First-principles data

Ge3Sb2SeTe5 (Cm) by LDA (remark: doubtful) -> DOS near EF (about ±0.4 eV) 0.271 states/eV per atom
W₂Au₁₀Zn₃Pd (Amm2) by TM -> DOS near EF (about ±0.4 eV) 0.489 states/eV per atom
Sc₃CoIn₂ (P4/mmm) by optB88-vdW -> DOS near EF (about ±0.4 eV) 0.704 states/eV per atom, max. atomic spin moment ms 0.555 μB
Nb3Au (Pm-3n), Rh substituting for Au, 1 in 8 by vdW-DF-cx -> DOS near EF (about ±0.4 eV) 1.142 states/eV per atom
TaMo3Se4Te4 (Cm) by rVV10 -> DOS near EF (about ±0.4 eV) 0.378 states/eV per atom
LaZrNi₄Ga₂ (P6̄m2), substitutional Pb impurity at the Ga site, 1 out of 8 by HSE -> DOS near EF (about ±0.4 eV) 0.526 states/eV per atom
MgCuSi (P31m), substitutional Sn impurity at the Si site (next to 6 Cu and 3 Mg), 1 out of 9 by GGA-PBEsol -> DOS near EF (about ±0.4 eV) 0.383 states/eV per atom
GeSi₇C₇Sn (P3m1) by GFN1-xTB (tight binding) -> DOS near EF (about ±0.4 eV) 0.084 states/eV per atom